Simulation summary

optB88-vdW//rev-vdW-DF2 run on CH3C(O)NCH2(ads) → CH3C(O)NCH(ads) + H(ads) on the Ru(0001) surface (remark: the same calculation in rev-vdW-DF2 missed its lab check) finished: activation barrier relative to the adsorbed reactant = 0.59 eV, TS energy vs. gas-phase reactant = -2.28 eV
rev-vdW-DF2 run on bond-breaking step MoOCl4* → MoOCl3* + Cl* on silicon-precovered molybdenum (110), 10.7 Si nm⁻², periodic surface cell of 1.12 square nanometres (remark: this method missed its lab check on clean surfaces' barriers; the surface itself rearranges; an adsorbed state may be short-lived; it may split as it lands; a ligand has nearly left the adsorbed molecule) finished: activation barrier relative to the adsorbed reactant = 0.27 eV
r²SCAN+rVV10//rev-vdW-DF2 run on the reaction cyclo[C(C)CHCHCHCH]* → cyclo[C(C)CCHCHCH]* + H* on Ir(211) (remark: the same calculation in rev-vdW-DF2 missed its lab check) finished: activation barrier relative to the adsorbed reactant = 0.75 eV
RPBE//rev-vdW-DF2 run on the reaction Hf(NH3)Cl4* → Hf(HCl)(NH2)Cl3* on Hf/N-terminated HfN(100) (remark: the program warned about an electronic state) finished: activation barrier relative to the adsorbed reactant = 1.64 eV